## amorphous InGaZnO₄ with a low mass density of 4.75 g cm⁻³, O atom (of those within 4 Å) whose 1s level changes most at interstitial H (charge -1)
HSE06 on r2SCAN geometries results
remark: such values missed their lab check; a learned potential made the glass; some sites aren't minima in HSE06; some sites include a lasting rearrangement of the glass; most sites probably have a lower form
size of the quadrupole coupling C_Q of ¹⁷O (mean over 32 sites): 4.31 MHz
size of the quadrupole coupling C_Q of ¹⁷O (lowest of 32 sites): 1.91 MHz
size of the quadrupole coupling C_Q of ¹⁷O (highest of 32 sites): 6.36 MHz
scatter (1σ) of the size of the quadrupole coupling C_Q of ¹⁷O (over 32 sites): 1.21 MHz
size of the quadrupole coupling C_Q of ¹⁷O (mean over the 3 sites where it's bonded to 2 Ga and 1 Zn): 5.60 MHz
size of the quadrupole coupling C_Q of ¹⁷O (mean over the 3 sites where it's bonded to 2 In and 1 Ga): 5.22 MHz